Simulation summary

At the DFT (r2SCAN) level, cubic ScRhPtCu (F4̄3m, cubic) shows an imaginary dielectric function ε_2 (interband only) at 3 eV of 13 and an imaginary dielectric function ε_2 (interband only) at 5 eV of 10.
At the r²SCAN+rVV10 level, Cs2SrCdSb2 (Pmc21) shows a m*_h,∥c of 0.24 m_0, a hole effective mass along a of 0.99 m_0 and a m_h* along b of 1.5 m_0.
At the r²SCAN + SOC level, tetragonal RbNaOsO₄ (I4̄, tetragonal) shows a r²SCAN energy gap with spin-orbit interaction of 1.44 eV.
At the DFT (r2SCAN) level, tetragonal CoNi₂Al₃ (P4/mmm, tetragonal) shows a mean atoms-in-molecules (AIM) charge on Co of -2.11 e, a mean atoms-in-molecules (AIM) charge on Ni of -1.83 e and a mean atoms-in-molecules (AIM) charge on Al of 1.92 e.
At the r²SCAN+U+rVV10 level, triclinic CsMnSeBr₆ (P1, triclinic) shows a Mn NQCC (absolute value) of 36.3 MHz, a position of the highest-frequency peak in the manganese NQR spectrum of 9.95 MHz, an electric field gradient (EFG) V_zz at selenium nuclei of -49.6 ×10²¹ V/m² and an asymmetry parameter η of the Se EFG tensor of 0.16.
At the DFT (r2SCAN) level, Mg2MnAu8 (C2/m) shows a V/N of 17 Å³/atom.
At the DFT (r2SCAN) level, tetragonal Sr₅Zn₂Sn (I4/mcm, tetragonal) shows a total spin moment M_spin with spin–orbit coupling (SOC) of 0.89 μB per formula unit.
At the r²SCAN+rVV10 level, LiSrInAs2 (C2/m) shows an electric field gradient (EFG) V_zz at lithium nuclei of 0.08 ×10²¹ V/m², an asymmetry parameter η of the Li EFG tensor of 0.43, a Li NQCC (absolute value) of 0.077 MHz, a position of the highest-frequency peak in the lithium NQR spectrum of 0.040 MHz, an electric field gradient (EFG) V_zz at strontium nuclei of -7.17 ×10²¹ V/m² and an asymmetry parameter η of the Sr EFG tensor of 0.60.
At the DFT (r2SCAN) level, tetragonal FeCoGaAl (I4̄m2, tetragonal) shows a ρλ product along the least favorable axis of 22.0 ×10⁻¹⁶ Ω m².
At the hybrid DFT (HSE06) level, hexagonal ordered Ba₀.₅Sr₀.₅Cu₂Si (P6̄m2, hexagonal) shows a theoretical electronic band gap of 0.0 eV.
At the DFT (r2SCAN) level, monoclinic ZnSc₂F₈ (C2/m, monoclinic) shows an electron band mass of 5.70 m_0.
At the DFT (r2SCAN) level, GeSi15 (P1) shows an electron band mass of 0.26 m_0.